DFT results

[r2SCAN+D3(BJ)] C5H7N3O3 in #14: lattice constant b = 15.20 Å, lattice constant c = 11.04 Å, density = 1.595 g/cm³, mean distance to the nearest neighbour = 1.179 Å, β of the conventional cell = 100.3 °, shortest distance from H to its first shell of neighbours = 1.079 Å
[HSE06+D3] CO2 in #62, pressure: 4 GPa: lattice constant b = 4.828 Å, lattice constant c = 3.455 Å, density = 2.052 g/cm³, mean distance to the nearest neighbour = 1.160 Å, shortest distance from O to its first shell of neighbours = 1.160 Å, longest distance from O to its first shell of neighbours = 1.160 Å; vs measured: CO2 (solid, Pa-3) at ambient pressure: density = 1.53 g/cm³